DFT results

compound	system	method	remark	result
Au on Si's site near the interface of pseudomorphic Si0.75Ge0.25 on Si(001)	d = 2.0 Å into Si from interface 1, 4 bonded Si neighbours	TASK	one site in one model	effective correlation energy U (negative for negative-U behavior), charge state +1 0.34 eV; effective correlation energy U (negative for negative-U behavior), charge state 0 0.28 eV; effective correlation energy U (negative for negative-U behavior), charge state -1 0.59 eV
O_i near the a-HfO2/a-In2O3 interface	site in a-HfO2 at 3.1 Å from interface no. 1, coordinated by 3 Hf in the 0 state and by 3 Hf in the -2 state	HSE06	one site in one model; includes a wider rearrangement of the stack; the defect moves or rebonds away from this site; not converged with the cell's size; its depth differs with its charge; this method missed its lab check	effective correlation energy U (negative for negative-U behavior), charge state -1 -1.58 eV
amorphous indium gallium oxide (In:Ga = 1:1 in atomic ratio) with interstitial oxygen	where the defect of charge 0 is a peroxide species, first O coordinated to Ga at 1.91 Å and In at 2.38 Å, second to In at 2.12 and 2.13 Å	HISS	a learned potential made the glass; not checked against measurements, and a related check on crystals missed; a single hole may be bound too weakly; one site in one model	correlation energy U -1.19 eV
extra carbon atom in an interstitial position near the SiO2/SiC(11-20) boundary (4H polytype)	0.7 Å into the amorphous SiO2 from interface 2, bonded to 1 C + 1 O at charge +2, bonded to 1 C + 1 O + 1 Si at charge -2	HISS	one site in one model; the same calculation in HSE06 missed its lab check	effective correlation energy U (negative for negative-U behavior), charge state +1 -1.51 eV; effective correlation energy U (negative for negative-U behavior), charge state 0 2.89 eV; effective correlation energy U (negative for negative-U behavior), charge state -1 1.39 eV
H interstitial in the interfacial region of Al2O3 on In-terminated (001) InAs	2.1 Å into the InAs from interface 2, the lower cation-terminated (001) face of InAs against Al2O3, bonded to 1 As at charge +1, bonded to 1 In at charge -1	TASK	one site in one model; includes a wider rearrangement of the stack; not converged with the cell's size; a charge may be bound only by the small cell; the same calculation in HSE06 missed its lab check	effective correlation energy U (negative for negative-U behavior), charge state 0 -0.75 eV
interstitial H near the interface of SiO2 on Si(001)	0.5 Å into the Si from interface 1, bonded to 2 Si at charge +1, bonded to 1 Si at charge -1	HSE06	one site in one model; its depth differs with its charge; this method missed its lab check	effective correlation energy U (negative for negative-U behavior), charge state 0 0.05 eV
interstitial hydrogen near the interface between Si3N4 and Si(111)	host a-Si3N4, depth from interface 2: 0.1 Å, bonded neighbors: 1 N at q = +1, 1 Si at q = -1	r2SCAN	one site in one model; the same calculation in HSE06 missed its lab check	effective correlation energy U (negative for negative-U behavior), charge state 0 0.07 eV
interstitial O near the interface of monoclinic HfO2(001) on amorphous SiO2	2.1 Å into the monoclinic HfO2 from interface 1, bonded to 1 O at charge +2, bonded to 1 Hf + 2 Si at charge -2	r2SCAN	one site in one model; includes a wider rearrangement of the stack; the defect moves or rebonds away from this site; not converged with the cell's size; its depth differs with its charge; the same calculation in HSE06 missed its lab check	effective correlation energy U (negative for negative-U behavior), charge state +1 -1.17 eV; effective correlation energy U (negative for negative-U behavior), charge state 0 1.40 eV
W on Hf's site near the interface of amorphous HfO2 on monolayer WSe2	3.4 Å into the amorphous HfO2 from interface 1, at a site bonded to 6 O	HISS	one site in one model; the same calculation in HSE06 missed its lab check	effective correlation energy U (negative for negative-U behavior), charge state +1 0.80 eV; effective correlation energy U (negative for negative-U behavior), charge state 0 1.11 eV; effective correlation energy U (negative for negative-U behavior), charge state -1 0.77 eV
Ga_Hf near the a-HfO2/a-InGaZn4O7 interface	distance to interface 2 = 1.2 Å, in a-HfO2, O coordination number 6	HSE06	one site in one model; involves a charge at which the stack's own anions bond to each other; not converged with the cell's size; this method missed its lab check	effective correlation energy U (negative for negative-U behavior), charge state 0 -0.53 eV
Ga vacancy near the interface of a SiO2 layer on a GaN(1-100) substrate	interface 2, 3.4 Å into GaN, 4×N coordination	HSE06	one site in one model; the defect moves or rebonds away from this site; a broken-symmetry spin state; this method missed its lab check	effective correlation energy U (negative for negative-U behavior), charge state +2 0.21 eV; effective correlation energy U (negative for negative-U behavior), charge state +1 -0.36 eV
O_i near the a-Al2O3/a-In3GaZn2O8 interface	site 3.4 Å deep on the a-In3GaZn2O8 side of interface 2, coordination 1 In + 1 O + 1 Zn for q = 0, 1 In + 2 Zn for q = -2	r2SCAN	one site in one model; the defect moves or rebonds away from this site; not converged with the cell's size; its depth differs with its charge; the same calculation in HSE06 missed its lab check	effective correlation energy U (negative for negative-U behavior), charge state -1 -0.87 eV
N substituting for O near the interface of Al2O3 on Al0.25Ga0.75N(0001)	interface 1: amorphous Al2O3 on the (0001) Ga-terminated face of Al0.25Ga0.75N, site 0.7 Å into the Al2O3, bonded to 2 Al + 1 Ga	TASK	one site in one model; the same calculation in HSE06 missed its lab check	effective correlation energy U (negative for negative-U behavior), charge state +2 0.35 eV; effective correlation energy U (negative for negative-U behavior), charge state +1 0.60 eV; effective correlation energy U (negative for negative-U behavior), charge state 0 1.29 eV
an Al vacancy near the interface of pseudomorphic Al0.5Ga0.5N on GaN(0001)	1.0 Å into the Al0.5Ga0.5N from interface 2, the N face, (000-1), of GaN against Al0.5Ga0.5N, at a site bonded to 4 N	HISS	one site in one model; the defect moves or rebonds away from this site; a broken-symmetry spin state; the same calculation in HSE06 missed its lab check	effective correlation energy U (negative for negative-U behavior), charge state +1 0.99 eV
N_O near the a-Al2O3/a-InGaZnO4 interface	distance to interface 2 = 2.6 Å, in a-Al2O3, Al coordination number 2	r2SCAN	one site in one model; not converged with the cell's size; its depth differs with its charge; the same calculation in HSE06 missed its lab check	effective correlation energy U (negative for negative-U behavior), charge state +1 0.48 eV
O interstitial defect near the Al2SiO5–GaN(0001) interface	5.4 Å into the GaN from interface 2, the N face, (000-1), of GaN against Al2SiO5, bonded to 4 Ga at charge +2, bonded to 3 Ga at charge -2	r2SCAN	one site in one model; includes a wider rearrangement of the stack; the defect moves or rebonds away from this site; the same calculation in HSE06 missed its lab check	effective correlation energy U (negative for negative-U behavior), charge state +1 0.11 eV; effective correlation energy U (negative for negative-U behavior), charge state 0 1.67 eV
O_i near the a-HfO2/a-InGaZnO4 interface	within amorphous InGaZnO4, 4.5 Å off interface 2, attached to 2 O in charge state q = +2, to 1 In and 2 Zn in charge state q = -2	TASK	one site in one model; not converged with the cell's size; the same calculation in HSE06 missed its lab check	effective correlation energy U (negative for negative-U behavior), charge state +1 0.88 eV
an O vacancy near the interface of HfO2/SiO2 on Si(110)	1.2 Å into the amorphous SiO2 from interface 1, the upper (110) face of Si against SiO2, at a site bonded to 2 Si	HISS	one site in one model; the defect moves or rebonds away from this site; a charge may be bound only by the small cell; the same calculation in HSE06 missed its lab check	effective correlation energy U (negative for negative-U behavior), charge state -1 0.28 eV
N substituting for O near the interface of Al2O3 on GaN(0001)	interface 1: amorphous Al2O3 on the (0001) Ga-terminated face of GaN, site 1.1 Å into the Al2O3, bonded to 2 Al + 1 Ga	TASK	one site in one model; includes a wider rearrangement of the stack; not converged with the cell's size; its depth differs with its charge; the same calculation in HSE06 missed its lab check	effective correlation energy U (negative for negative-U behavior), charge state +3 0.18 eV; effective correlation energy U (negative for negative-U behavior), charge state +2 0.71 eV
N vacancy near the interface of SiO2 on Si3N4 (model 2)	distance to interface 2 = 6.3 Å, in a-Si3N4, Si coordination number 3	HSE06	one site in one model; its rebonding leaves an atom further out short of a bond; this method missed its lab check	effective correlation energy U (negative for negative-U behavior), charge state +2 0.43 eV
interstitial O near the interface of amorphous SiO2 on amorphous InGaZnO4 (model 2)	6.3 Å into the amorphous InGaZnO4 from interface 2, bonded to 1 Ga + 1 In + 1 Zn at charge +2, bonded to 1 Ga + 1 In + 1 Zn at charge -2	TASK	one site in one model; the defect moves or rebonds away from this site; its depth differs with its charge; the same calculation in HSE06 missed its lab check	effective correlation energy U (negative for negative-U behavior), charge state 0 0.71 eV
a Si vacancy near the interface of ZrO2/SiO2 on Si(001)	1.7 Å into the Si from interface 1, the upper (001) face of Si against SiO2, at a site bonded to 4 Si	HSE06	one site in one model; a nearby site is lower; a lower state of another sort isn't counted; includes a wider rearrangement of the stack; not converged with the cell's size; this method missed its lab check	effective correlation energy U (negative for negative-U behavior), charge state -1 0.53 eV
Ga on Si's site near the interface of Si3N4 on the polar faces of Al0.25Ga0.75N	5.6 Å into the amorphous Si3N4 from interface 1, the metal face, (0001), of Al0.25Ga0.75N against Si3N4, at a site bonded to 4 N	HSE06	one site in one model; includes a wider rearrangement of the stack; involves a charge at which the stack's own anions bond to each other; this method missed its lab check	effective correlation energy U (negative for negative-U behavior), charge state 0 0.16 eV
O_i near the a-HfO2/a-InGa3Zn2O8 interface	4.1 Å deep in the a-HfO2 layer measured from interface 2, with bonds to 2 Hf and 1 O when charged 0, and to 5 Hf when charged -2	HISS	one site in one model; not converged with the cell's size; its depth differs with its charge; the same calculation in HSE06 missed its lab check	effective correlation energy U (negative for negative-U behavior), charge state -1 -0.70 eV
extra carbon atom in an interstitial position near the Al2O3/SiC(0001) boundary (4H polytype)	d = 4.4 Å on the 4H-SiC side of interface 1 with Al2O3, Si face (0001), bonding 1C+2Si (q = +2), 1C+3Si (q = -2)	TASK	one site in one model; the same calculation in HSE06 missed its lab check	effective correlation energy U (negative for negative-U behavior), charge state +1 0.55 eV; effective correlation energy U (negative for negative-U behavior), charge state 0 0.67 eV; effective correlation energy U (negative for negative-U behavior), charge state -1 0.42 eV
vacant Ga site near the interface of pseudomorphic Al0.25Ga0.75N on GaN(0001)	d = 4.2 Å from interface 1 into Al0.25Ga0.75N, the Ga face (0001) of GaN against Al0.25Ga0.75N, 4-fold N coordination	HISS	one site in one model; the same calculation in HSE06 missed its lab check	effective correlation energy U (negative for negative-U behavior), charge state -1 0.52 eV; effective correlation energy U (negative for negative-U behavior), charge state -2 0.47 eV
near-interface O vacancy at SiO2 on fully relaxed Si0.5Ge0.5(001)	distance to interface 1 = 0.0 Å, in a-SiO2, Si coordination number 2	HISS	one site in one model; the same calculation in HSE06 missed its lab check	effective correlation energy U (negative for negative-U behavior), charge state -1 -2.22 eV
N_O near the a-HfO2/a-In3GaZn2O8 interface	layer: amorphous In3GaZn2O8, distance from interface 1: 6.4 Å, bonded atoms: 1 Ga + 2 In + 1 Zn	r2SCAN	one site in one model; includes a wider rearrangement of the stack; the same calculation in HSE06 missed its lab check	effective correlation energy U (negative for negative-U behavior), charge state +2 1.10 eV; effective correlation energy U (negative for negative-U behavior), charge state +1 -1.09 eV; effective correlation energy U (negative for negative-U behavior), charge state 0 0.57 eV
interstitial H near the interface of amorphous Al2O3 on ZnO(11-20)	1.8 Å into the amorphous Al2O3 from interface 1, bonded to 1 O at charge +1, bonded to 1 Al at charge -1	TASK	one site in one model; not converged with the cell's size; the same calculation in HSE06 missed its lab check	effective correlation energy U (negative for negative-U behavior), charge state 0 -4.22 eV
Al_Hf near the a-HfO2/a-Al2O3 interface	distance to interface 2 = 1.1 Å, in a-HfO2, O coordination number 6	r2SCAN	one site in one model; includes a wider rearrangement of the stack; involves a charge at which the stack's own anions bond to each other; not converged with the cell's size; the same calculation in HSE06 missed its lab check	effective correlation energy U (negative for negative-U behavior), charge state 0 0.24 eV
O interstitial in 5:1:6 (In:Ga:Zn) amorphous In-Ga-Zn oxide	at a site where it rests at charge 0 as a peroxide ion, with O bonded to In at 2.17 Å, Zn at 2.21 Å, In at 2.55 Å, and O bonded to In at 2.13 Å, In at 2.38 Å, In at 2.41 Å	HISS	a learned potential made the glass; not checked against measurements, and a related check on crystals missed; a single hole may be bound too weakly; one site in one model; a lower form of another sort isn't counted	correlation energy U -1.54 eV
interstitial H near the interface of Al2O3 on In0.5Ga0.5As(110)	0.2 Å into the amorphous Al2O3 from interface 2, the lower (110) face of In0.5Ga0.5As against Al2O3, bonded to 1 As at charge +1, bonded to 1 Al + 1 Ga at charge -1	TASK	one site in one model; includes a wider rearrangement of the stack; the H stays a proton, with its electrons on the stack's own atoms; the same calculation in HSE06 missed its lab check	effective correlation energy U (negative for negative-U behavior), charge state 0 -1.42 eV